{"formula": "Au2CuSn4(110) surface", "sg": "C2/m, No. 12", "case": "11.6 Å thick", "xc": "GAM", "remark": "doubtful: it includes the strain energy of another functional's geometry", "surface energy [J/m^2]": 0.35}
{"formula": "LaNiAgSi2(100) surface", "sg": "P4/nmm, No. 129", "case": "6.3 Å thick", "xc": "HSE06", "remark": "doubtful: it includes the strain energy of another functional's geometry", "surface energy [J/m^2]": 1.49}
{"formula": "RbErO2(11-20) surface", "sg": "R-3m, No. 166", "case": "5.2 Å thick", "xc": "r²SCAN", "surface energy [J/m^2]": 1.35}
{"formula": "PdIn", "sg": "C2/m", "case": "(100) surface, 17.7 Å film", "xc": "PET-OMAD-S (machine-learned potential)", "surface energy [J/m^2]": 1.48}
{"formula": "MgVN2(10-10) surface", "sg": "R-3m, No. 166", "case": "6.7 Å thick", "xc": "mBEEF", "remark": "doubtful: it includes the strain energy of another functional's geometry", "surface energy [J/m^2]": 2.45}
{"formula": "RhNiZn2(110) surface", "sg": "Fm-3m, No. 225", "case": "8.2 Å thick", "xc": "r²SCAN", "surface energy [J/m^2]": 1.79}
{"formula": "SrAuP(100) surface", "sg": "Cmc21, No. 36", "case": "12.0 Å thick", "xc": "SevenNet-l3i5 (machine-learned potential)", "surface energy [J/m^2]": 0.34}
{"formula": "HfRuNiSi2(100) surface", "sg": "I-4m2, No. 119", "case": "3.8 Å thick", "xc": "r2SCAN+rVV10", "remark": "doubtful: it includes the strain energy of another functional's geometry", "surface energy [J/m^2]": 2.37}
{"formula": "In2GaAl2Sb5(100) surface", "sg": "I-4m2, No. 119", "case": "6.7 Å thick", "xc": "PBEsol", "surface energy [J/m^2]": 0.56}
{"formula": "Ti6CN3", "sg": "P21/m", "case": "(001) surface, 8.3 Å film", "xc": "PBEsol", "surface energy [J/m^2]": 2.74}
{"formula": "TaZn8(100) surface", "sg": "I4/mmm, No. 139", "case": "8.2 Å thick", "xc": "HSE06", "remark": "doubtful: it includes the strain energy of another functional's geometry", "surface energy [J/m^2]": 0.88}
{"formula": "ZrIr(001) surface", "sg": "Cmcm, No. 63", "case": "4.3 Å thick", "xc": "r²SCAN", "surface energy [J/m^2]": 1.92}
{"formula": "SnSi4C2Ge3(100) surface", "sg": "Imm2, No. 44", "case": "3.5 Å thick", "xc": "r²SCAN", "surface energy [J/m^2]": 0.80}
{"formula": "WPtNi(110) surface", "sg": "I4mm, No. 107", "case": "3.8 Å thick", "xc": "r²SCAN", "surface energy [J/m^2]": 2.63}
{"formula": "GaAl2P2Sb(010) surface", "sg": "Cm, No. 8", "case": "4.0 Å thick", "xc": "r²SCAN", "surface energy [J/m^2]": 0.62}
{"formula": "PtAg2(10-11) surface", "sg": "P-3m1, No. 164", "case": "11.4 Å thick", "xc": "EAM (force field)", "surface energy [J/m^2]": 1.47}